DFT results

Task: estimate the r²SCAN+rVV10 with HSE06 band edges result for 1L-SnSb₂Te₄/1L-MoTe₂.
Answer: electron barrier from the lower sheet into the upper -0.669 eV